Simulation summary

OFR2 gives $\mathrm{Al_{In}}$ (site 2 of 5) in intermetallic Ag$_9$In$_5$ [No. 156] (20% Al) an electronic DOS in a window of about ±0.4 eV centered on the Fermi energy of 0.320 states/eV per atom.

HSE03 predicts that Sn substituting for Al (15-fold site) in Ir2Al8Ge [C2/m] (6.25% Sn) has an electronic DOS in a window of about ±0.4 eV centered on the Fermi energy of 0.191 states/eV per atom.

DFT (PBEsol) predicts that intermetallic Rh$_4$Ni$_3$Ag [No. 115] has an electronic DOS in a window of about ±0.4 eV centered on the Fermi energy of 1.598 states/eV per atom.

DFT (PBEsol) gives the vanadium nickel selenide VNi$_3$Se$_4$ [No. 215] an electronic DOS in a window of about ±0.4 eV centered on the Fermi energy of 0.861 states/eV per atom.

DFT (PBEsol) gives $\mathrm{Ru_{Co}}$ in intermetallic FeCoNiGa [No. 119] (1 in 8) an electronic DOS in a window of about ±0.4 eV centered on the Fermi energy of 0.703 states/eV per atom, a near-E$_F$ spin polarization of -40.65 %, a total spin magnetic moment of the cell of 31.53 μ_B and a highest spin moment of any atom of 2.708 μ_B.

rev-vdW-DF2 gives a neutral Zr interstitial in Zr3TaSe7Te [Cm] (36-atom cell) an electronic DOS in a window of about ±0.4 eV centered on the Fermi energy of 0.353 states/eV per atom.

r2SCAN+D3(BJ) predicts that HfSeTe [No. 8] (remark: doubtful: the average over energy may be far from the value at the Fermi level itself, and can even change the other way) has an electronic DOS in a window of about ±0.4 eV centered on the Fermi energy of 0.139 states/eV per atom.

rev-vdW-DF2 predicts that Mo substituting for Nb in NbS [P3m1] (1 in 18) has an electronic DOS in a window of about ±0.4 eV centered on the Fermi energy of 0.603 states/eV per atom.